Simulation summary

RPBE predicts that a HfBi(010) slab (Cmcm) has an adsorption energy of C less that of O by RPBE of 2.81 eV.

RPBE gives Pt5HgP (P4/mmm) (remark: +1.88 eV on another face) an adsorption energy of C less that of O by RPBE of 1.43 eV.

RPBE predicts that half-Heusler MgPdSb (remark: +4.05 eV on another face) has an adsorption energy of C less that of O by RPBE of 3.31 eV.

RPBE gives NbW4 (I4/m) (slab: large) (remark: +2.95 eV on another face) an adsorption energy of C less that of O by RPBE of 2.38 eV.

RPBE predicts that antiperovskite Sr3PbO (Pm-3m) (remark: +4.97 eV on another face) has an adsorption energy of C less that of O by RPBE of 5.19 eV.

RPBE gives NbW5 (Cmmm) (remark: +2.47 eV and +2.68 eV on other faces) an adsorption energy of C less that of O by RPBE of 2.43 eV.